formula; symmetry; case; method; result; expt.
GdCuGe; P6_3/mmc; -; PBEsol; "near-Fermi-level density of states (DOS, window half-width ≈ 0.2 eV) 0.271 states/eV per atom; DOS spin polarization near EF 52.14 %; largest atomic spin magnetic moment 6.803 Bohr magnetons"; -
ordered Hg0.75Zn0.25Te; Pc; -; Stillinger-Weber (force field); "Hill shear modulus 15.83 GPa; Hill-averaged Young's modulus 42.51 GPa; maximum phonon frequency at Γ (simulation cell) 256.7 1/cm; relative energy vs. I-42m ordering 1.853 meV atom⁻¹; Hill-averaged Poisson ratio 0.343; longitudinal sound speed in the polycrystalline material 2.955 km/s"; -
Fe3Rh; Fm-3m; -; r2SCAN; net magnetization 2.40 μB per atom; Fe0.75Rh0.25 (alloy): saturation moment per atom 2.39 μB (0 K)
Nb6GaBi; Pm-3; -; WC; theoretical bandgap 0.00 eV; -
FePt5; P4/mmm; -; PBEsol+DMFT; "largest paramagnetic-state d-shell local moment at long times 2.716 Bohr magnetons; largest instantaneous d-electron local moment 2.910 Bohr magnetons"; -
ordered TaW0.5Mo0.5Co4; P3m1; -; HSE06; "near-Fermi-level density of states (DOS, window half-width ≈ 0.4 eV) 0.484 states/eV per atom; DOS spin polarization near EF -14.02 %; largest atomic spin magnetic moment 2.235 Bohr magnetons"; -
Tl2AgSb; Amm2; P = 2 GPa; r2SCAN; "near-Fermi-level density of states (DOS, window half-width ≈ 0.2 eV) 0.308 states/eV per atom; ⟨vF⟩ 8.424 10⁵ m/s"; -
SnHg3S4; P-43m; under biaxial strain of +2% in the (001) plane; LDA; theoretical min. direct gap 0.957 eV; -
KZrS2; R-3m; -; LDA; θD from the mean sound velocity 397.2 K; -
CsAgC2; P4_2/mmc; -; r²SCAN+D3(BJ); E_form 0.31 eV per atom; -
Mg2AlBiO6; R3; under biaxial strain of +1.6% in the (0001) plane; r²SCAN+rVV10; theoretical min. direct gap 2.260 eV; -
C15 Au2Pb; -; under biaxial strain of -1.5% in the (001) plane, other dimensions fixed; PBEsol; "energy difference ΔE with respect to the unstrained lattice 7.388 meV atom⁻¹; mean in-plane stress σ∥ (positive = tensile) -3.873 GPa"; -